{"compound": "InGaZnO4 (amorphous, low density, 4.75 g/cm³)", "system": "O atom (of a hydroxyl; neighbours Zn at 1.96 Å (which has 4 O), Zn at 2.02 Å (4 O), In at 2.52 Å (5 O); H at 0.963 Å; 0.96 Å from the defect) at interstitial H (charge +1; as a hydroxyl; nearest metals Zn at 2.6 Å, Zn at 2.6 Å and In at 3.1 Å)", "method": "r2SCAN meta-GGA", "remark": "not checked against measurements; a learned potential made the glass; without the cell's charged background, about 0.2 eV higher per unit of positive charge; with the core hole its sign may differ", "O 1s BE shift (initial state only) vs. mean O BE of the defect-free film [eV]": 1.20, "O 1s binding energy shift in the initial-state approximation, relative to the same atom without the defect [eV]": 1.79}